At the ωB97M-V//r²SCAN+rVV10 level, HCOOH on 4H-SiC(0001) terminated by one OH group per surface Si atom (coverage 1.02 per nm², intact) (remark: not checked against measurements; an idealized termination) shows an adsorption energy (negative if bound) of -0.58 eV.
According to r²SCAN, N on O's site next to a vacancy of O in InGaZnO4 in P2/m (with its cations ordered, in its lowest form at each charge) (remark: the pair may not be bound; its two charges lie on unlike sites or axes; not checked against measurements) has a transition level above valence band (+2/+1) of 0.11 eV, a pressure coefficient of the transition level's height above the valence band (+2/+1) of -19 meV/GPa and a pressure coefficient of the transition level's depth below the conduction band (+2/+1) of 39 meV/GPa.
At the r²SCAN+rVV10 level, a shorted capacitor of polar (Pca21) HfO2 (111) between Cu(111) electrodes (6 cation planes thick, fcc Cu strained to fit the film, abrupt single-domain model, polarization counted from cubic fluorite, at the interface that the polarization points away from) (remark: not checked against measurements; the electrode is strained by up to 6.2%; an electrode reconstructed) shows a distance from the film's outermost cations to the electrode's first plane of 3.05 Å, a buckling of the electrode's first plane of 1.15 Å, a Bader charge of the nearer half of the electrode of 1.28 e/nm², a mean Bader charge of the film's outermost O of -1.29 e and a greatest height of the film's O beyond its outermost cations of 1.17 Å.
According to transition-state theory with Eckart tunneling on PBE0-D3(BJ)//ωB97X-D3(BJ), the gas-phase protolysis Ir(MeCp)(chd) + N2H4 → Ir(NH2NH)(chd) + MeCpH (MeCpH: 1-methylcyclopentadiene, chd: 1,3-cyclohexadiene) (remark: the same calculation in ωB97M-V missed its lab check on rates) has a log10 of the rate constant in cm³ molecule⁻¹ s⁻¹ (100 °C, high-pressure limit) of -34.5, a log10 of the rate constant in cm³ molecule⁻¹ s⁻¹ (200 °C, high-pressure limit) of -30.4, a log10 of the rate constant in cm³ molecule⁻¹ s⁻¹ (300 °C, high-pressure limit) of -27.7 and a log10 of the rate constant in cm³ molecule⁻¹ s⁻¹ (400 °C, high-pressure limit) of -25.8.